DFT results

With r2SCAN meta-GGA, we obtain for Ni₄VO₈ (nickel vanadium oxide) (R3m, no. 160) a ρ_calc of 5.12 g/cc, an energy relative to competing phases of 179 meV atom⁻¹ and an E_coh per atom of 4.86 eV atom⁻¹.
With r2SCAN meta-GGA, we obtain for Ca47Sc2Al17 (P1) a magnetization M of 0.00 μ_B/atom.
With r2SCAN meta-GGA, we obtain for the (100) surface plane of CaGa₂O₄ (calcium gallium oxide) (Fd-3m, no. 227) (another cut) (remark: may be polar) a γ_surf of 1.35 J m-2.
Calculations on Si5 Te2 Ti9 (P2₁/c, no. 14) with r2SCAN meta-GGA yield a compression modulus of 126 GPa.
Calculations on Cl32 Cs15 I16 Li1 Pd8 (Cm, no. 8) with r²SCAN, harmonic yield a min. optical phonon freq. at Γ (DFT-r2SCAN, neg. if imag.) of -47 1/cm, a highest Γ-point phonon frequency without LO-TO splitting (r2SCAN) of 337 1/cm, a phonon ω_min (r2SCAN, negative if imaginary, else 0) of -47 1/cm and a maximum phonon energy ħω_max (r²SCAN) of 341 1/cm.
With r2SCAN meta-GGA, we obtain for Cu₂ZnHfTe₄ (copper zinc hafnium telluride) (I-4, no. 82) a r2SCAN electronic dielectric constant of 10.18.
Calculations on a neutral Te-site vacancy (V(Te)) in Al2 Ge1 Te2 (P-3m1, no. 164) with r²SCAN+rVV10 yield a change in total supercell magnetisation on introducing a vacancy of 0.00 μB.
With r²SCAN+rVV10, we obtain for CaSnTe₂ (calcium tin telluride) (P4/nmm, no. 129) a ΔE_f of -1.10 eV atom⁻¹.
Calculations on Br1 P1 S2 Zn4 (Pmn2₁, no. 31) with the study of doping limits (r²SCAN, against HSE06's band edges) yield a Fermi-level limit for hole doping, measured upward from the top of the valence band of 0.99 eV, an n-type pinning energy below the CBM of 1.13 eV and a lesser of the p-type doping limit above E_V and the n-type doping limit below E_C of 0.99 eV.
Calculations on the (310) surface plane of TiMo₂P (titanium molybdenum phosphide) (I-42m, no. 121) with r2SCAN meta-GGA yield an electron work function of 3.95 eV.
With r²SCAN+D4, we obtain for S5 Se1 Ta2 W1 (Cm, no. 8) a calculated electronic band gap of 0.00 eV.
Calculations on Ba14 Gd1 K1 Ni16 O32 (Pm, no. 6) with r²SCAN+U yield a ΔE_f of -1.99 eV atom⁻¹.
Experiment gives TiN (face-centred cubic, Fm-3m) a formation enthalpy of -80.5 kcal/mol. With r2SCAN meta-GGA, we obtain for TiN (titanium nitride) (P6₃/mmc, no. 194) a ΔE_f of -1.87 eV atom⁻¹.
With r2SCAN meta-GGA, we obtain for the (110) surface plane of ZnUO₄ (zinc uranium oxide) (Pbcn, no. 60) a γ_surf of 0.86 J m-2.
With r²SCAN+rVV10, we obtain for Li1 O6 Sb1 Sn1 Zn1 (Pnn2, no. 34) a modulus of rigidity of 68 GPa and a Young's modulus of 177 GPa.
Calculations on ZnAu2SiTe4 (I-4) with HSE06 hybrid DFT yield a calculated electronic band gap of 0.64 eV.
With the study of a defect (r²SCAN+rVV10, against HSE06's band edges), we obtain for a Si-on-Al substitution (Si(Al)) in InAlO₃ (indium aluminum oxide) (Pnma, no. 62) a defect formation energy at mid-gap under the most favorable growth conditions of -0.97 eV.
With r2SCAN meta-GGA, we obtain for CsV4C4 (Cmmm) a ΔE_f of -0.27 eV atom⁻¹.
Calculations on the (01-14) surface of AcO (P-3m1) with r²SCAN+rVV10 yield an electron work function of 2.20 eV.
Calculations on Au7 F48 Ru1 Sb7 Sn1 (P1, no. 1) with r²SCAN+rVV10 yield a volume per atom of 14.4 A^3/atom.
With HSE06 with spin-orbit coupling where it matters, averaged at 300 K, over all directions, we obtain for InAlP2 (I-42d) an average hole effective mass (HSE06) of 0.66 m_e.
With HSE06+D3, we obtain for Ga1 O3 Sb1 (Pnma, no. 62) a ΔE_f of -1.51 eV atom⁻¹.
Calculations on intermetallic Ba₄Ni₂₁Ga₁₁ (Pmm2, no. 25) with r2SCAN meta-GGA yield a volume per atom of 15.9 A^3/atom.
With HSE06 hybrid DFT, we obtain for Mg₂Ni₃O₆ (magnesium nickel oxide) (C2/m, no. 12) a ΔE_f of -1.76 eV atom⁻¹.